Computed values

LAK gives CoIrSi₄ (space group P4/mmm) (lattice fixed to that of CoNiSi₄) a density of states within about 0.2 eV of the Fermi level of 0.269 states/eV per atom.

SevenNet-l3i5 (machine-learned potential) gives Cd3Zn (space group Pm-3m) a volume of 21 Å³/atom.

GGA-PBEsol predicts that M′-NdTaO₄ (-1% isotropic strain within the (010) plane) has a largest spin moment on one atom of 2.809 μB and a mean in-plane stress, positive in tension of -3.123 GPa.

PET-OMat-S (machine-learned potential) gives ScAlN₂ (space group R3̄m) (uniaxially strained by +3% along [112̄0], zero transverse strain) a lowest optical phonon at the zone centre (negative if imaginary) of 183.2 cm⁻¹.